HSE06+D3(BJ) gives a ruthenium-on-technetium substitution in TcCl3 in R-3m (1/6 substitution) (remark: doubtful: it includes the strain energy of another functional's geometry) a substitution energy of 0.2 eV.
HSE12+SOC predicts that the (11-20) facet of KIrS2 in P-3m1 (film thickness 11.0 Å) has a calculated band gap of 1.7 eV.
r2SCAN gives La3Al2Sn2 in Immm a formation energy of -0.8 eV per atom.
HSE06 predicts that a platinum-on-iridium substitution (next to 6 Ir, 2 Ru and 5 Si) in RuIr3Si2 in Pmc21 (1/12 substitution) has a substitution energy of -0.1 eV.